Calculated properties

| crystal | space group | system | functional | remark | result |
|---|---|---|---|---|---|
| ScBiSe2Te | - | atomically thin sheet | PBE | - | mean NN distance 2.855 Å; thickness between the outermost atoms 6.847 Å; lattice parameter a 4.107 Å; ⟨d⟩ from the Bi site to its 6 NNs 2.991 Å |
| Nb2TiTaO8 | Cm | - | LDA | doubtful: it includes the strain energy of another functional's geometry | formation energy per atom -3.0 eV atom⁻¹ |
| SnV3O4F6 | Fm-3m | - | PBE+U | - | largest atomic spin magnetic moment 1.230 μB |
| VHf2NbO8 | I-4 | - | r²SCAN | doubtful | hole eff. mass (directional harmonic avg.) 4.143 m_e; largest atomic spin magnetic moment 1.496 μB |
| CaLaRu2O6 | Fm-3m | - | SevenNet-l3i5 (machine-learned potential) | - | B0 167 GPa |
| BaSr3F8 | Pm-3m | - | PBE | - | Poisson's ratio (Hill) 0.296; longitudinal sound speed in the polycrystalline material 4.808 km/s; S-wave velocity of the polycrystalline material 2.590 km/s; θD from the mean sound velocity 330.4 K |
| beta-tin(IV) nitride | - | - | LDA | - | conduction-band effective mass 0.14 m_e |
| wurtzite cadmium selenide | P63mc | - | r²SCAN | - | lowest optical phonon frequency at Γ (imaginary shown as negative) 31.76 cm-1 |